With r²SCAN with spin–orbit coupling, we obtain for Li2O2 [Immm] a magnitude of the valence-band spin splitting of 0.00 meV, a k-linear spin-splitting coefficient of the valence band of 0.00 eV Å, an energy separation of the spin-split conduction bands of 0.00 meV and a conduction-band spin-splitting coefficient α of 0.00 eV Å.
With r²SCAN with spin–orbit coupling, we obtain for NaLiBaGeS4 [I-4, No. 82] a magnitude of the valence-band spin splitting of 0.00 meV and an energy separation of the spin-split conduction bands of 0.00 meV.
Calculations on K2NaPaO4 [P2/m, No. 10] with r²SCAN with spin–orbit coupling yield a magnitude of the valence-band spin splitting of 0.00 meV, a k-linear spin-splitting coefficient of the valence band of 0.00 eV Å, an energy separation of the spin-split conduction bands of 0.00 meV and a conduction-band spin-splitting coefficient α of 0.00 eV Å.
Calculations on SrI2 [Pnma] with r²SCAN with spin–orbit coupling yield a magnitude of the valence-band spin splitting of 0.00 meV, a k-linear spin-splitting coefficient of the valence band of 0.00 eV Å, an energy separation of the spin-split conduction bands of 0.00 meV and a conduction-band spin-splitting coefficient α of 0.00 eV Å.
With r²SCAN with spin–orbit coupling, we obtain for LiThBr5 [C2/c, No. 15] a magnitude of the valence-band spin splitting of 0.00 meV, a k-linear spin-splitting coefficient of the valence band of 0.00 eV Å, an energy separation of the spin-split conduction bands of 0.00 meV and a conduction-band spin-splitting coefficient α of 0.00 eV Å.
Calculations on AgBSe2 [C2/c, No. 15] with r²SCAN with spin–orbit coupling yield a magnitude of the valence-band spin splitting of 0.00 meV, a k-linear spin-splitting coefficient of the valence band of 0.00 eV Å, an energy separation of the spin-split conduction bands of 0.00 meV and a conduction-band spin-splitting coefficient α of 0.00 eV Å.
Calculations on K2ZnSnO4 [I-4] with r²SCAN with spin–orbit coupling yield a magnitude of the valence-band spin splitting of 0.00 meV and an energy separation of the spin-split conduction bands of 0.00 meV.
Calculations on Cs3ScF6 [P21/c, No. 14] with r²SCAN with spin–orbit coupling yield a magnitude of the valence-band spin splitting of 0.00 meV, a k-linear spin-splitting coefficient of the valence band of 0.00 eV Å, an energy separation of the spin-split conduction bands of 0.00 meV and a conduction-band spin-splitting coefficient α of 0.00 eV Å.
With r²SCAN with spin–orbit coupling, we obtain for Ba2YTaS6 [Fm-3m, No. 225] a magnitude of the valence-band spin splitting of 0.00 meV, a k-linear spin-splitting coefficient of the valence band of 0.00 eV Å, a spin-orbit split-off energy of the conduction band of 0.21 eV, an energy separation of the spin-split conduction bands of 0.00 meV and a conduction-band spin-splitting coefficient α of 0.00 eV Å.
Calculations on BiCuOS [C2221, No. 20] with r²SCAN with spin–orbit coupling yield a magnitude of the valence-band spin splitting of 8 meV and an energy separation of the spin-split conduction bands of 5 meV.
With r²SCAN with spin–orbit coupling, we obtain for BaCu2P2S6 [P-1, No. 2] a magnitude of the valence-band spin splitting of 0.00 meV, a k-linear spin-splitting coefficient of the valence band of 0.00 eV Å, an energy separation of the spin-split conduction bands of 0.00 meV and a conduction-band spin-splitting coefficient α of 0.00 eV Å.
Calculations on K2Se3 [Cmc21, No. 36] with r²SCAN with spin–orbit coupling yield a magnitude of the valence-band spin splitting of 11 meV and an energy separation of the spin-split conduction bands of 0.00 meV.
With r²SCAN with spin–orbit coupling, we obtain for NaNbO2 [P63/mmc, No. 194] a magnitude of the valence-band spin splitting of 0.00 meV, a k-linear spin-splitting coefficient of the valence band of 0.00 eV Å, an energy separation of the spin-split conduction bands of 0.00 meV and a conduction-band spin-splitting coefficient α of 0.00 eV Å.
With r²SCAN with spin–orbit coupling, we obtain for C6H8IN3O2 [P-1, No. 2] a magnitude of the valence-band spin splitting of 0.00 meV, a k-linear spin-splitting coefficient of the valence band of 0.00 eV Å, an energy separation of the spin-split conduction bands of 0.00 meV and a conduction-band spin-splitting coefficient α of 0.00 eV Å.
Calculations on Tl2HfI2Br4 [C2/m, No. 12] with r²SCAN with spin–orbit coupling yield a magnitude of the valence-band spin splitting of 0.00 meV, a k-linear spin-splitting coefficient of the valence band of 0.00 eV Å, an energy separation of the spin-split conduction bands of 0.00 meV and a conduction-band spin-splitting coefficient α of 0.00 eV Å.
With r²SCAN with spin–orbit coupling, we obtain for CsBiCr2O8 [C2/m] a magnitude of the valence-band spin splitting of 0.00 meV, a k-linear spin-splitting coefficient of the valence band of 0.00 eV Å, an energy separation of the spin-split conduction bands of 0.00 meV and a conduction-band spin-splitting coefficient α of 0.00 eV Å.
Calculations on Cs3Ag2ScCl8 [P-3m1, No. 164] with r²SCAN with spin–orbit coupling yield a magnitude of the valence-band spin splitting of 0.00 meV, a k-linear spin-splitting coefficient of the valence band of 0.00 eV Å, an energy separation of the spin-split conduction bands of 0.00 meV and a conduction-band spin-splitting coefficient α of 0.00 eV Å.
With r²SCAN with spin–orbit coupling, we obtain for Mg2WMoN4 [P-6m2, No. 187] a magnitude of the valence-band spin splitting of 0.00 meV and an energy separation of the spin-split conduction bands of 1 meV.
Calculations on LiTl3F4 [Pmn21, No. 31] with r²SCAN with spin–orbit coupling yield a magnitude of the valence-band spin splitting of 3 meV, a k-linear spin-splitting coefficient of the valence band of 0.06 eV Å and an energy separation of the spin-split conduction bands of 47 meV.
With r²SCAN with spin–orbit coupling, we obtain for TlWSbO6 [Ima2, No. 46] a magnitude of the valence-band spin splitting of 2 meV, an energy separation of the spin-split conduction bands of 110 meV and a conduction-band spin-splitting coefficient α of 0.55 eV Å.
With r²SCAN with spin–orbit coupling, we obtain for Cs2K3H5 [C2/m, No. 12] a magnitude of the valence-band spin splitting of 0.00 meV, a k-linear spin-splitting coefficient of the valence band of 0.00 eV Å, an energy separation of the spin-split conduction bands of 0.00 meV and a conduction-band spin-splitting coefficient α of 0.00 eV Å.
Calculations on Hg2PdF4 [Immm, No. 71] with r²SCAN with spin–orbit coupling yield a magnitude of the valence-band spin splitting of 0.00 meV, a k-linear spin-splitting coefficient of the valence band of 0.00 eV Å, an energy separation of the spin-split conduction bands of 0.00 meV and a conduction-band spin-splitting coefficient α of 0.00 eV Å.
Calculations on Li3LaBi2S6 [C2/m, No. 12] with r²SCAN with spin–orbit coupling yield a magnitude of the valence-band spin splitting of 0.00 meV, a k-linear spin-splitting coefficient of the valence band of 0.00 eV Å, an energy separation of the spin-split conduction bands of 0.00 meV and a conduction-band spin-splitting coefficient α of 0.00 eV Å.
Calculations on AgSbF6 [P42/mcm, No. 132] with r²SCAN with spin–orbit coupling yield a magnitude of the valence-band spin splitting of 0.00 meV, a k-linear spin-splitting coefficient of the valence band of 0.00 eV Å, an energy separation of the spin-split conduction bands of 0.00 meV and a conduction-band spin-splitting coefficient α of 0.00 eV Å.